Q: What does r²SCAN give for S on O's site next to Si on Hf's site in monoclinic HfO2 [P21/c] (remark: a level of S_O–Si_Hf may be missing)?
A: The metastable E(6+/5+) - E_VBM is 0.29 eV, the metastable E(3+/2+) - E_VBM is 0.39 eV, the metastable E(2+/+) - E_VBM is 1.84 eV, the metastable E(+/0) - E_VBM is 0.74 eV and the metastable E(0/-) - E_VBM is 4.56 eV.